With r2SCAN, we obtain for diffusion of the pair of substitutional P and a vacancy on Al sites along the Σ5 (310)[001] symmetric tilt grain boundary in CsCl-type RhAl (remark: not checked against measurements; a path might leave an antisite behind) a migration barrier Em, [1-30] direction of 3.66 eV, a lowest-direction migration energy relative to bulk of -0.81 eV and a migration barrier in the easiest direction minus the bulk's, plus the segregation energy of -2.31 eV.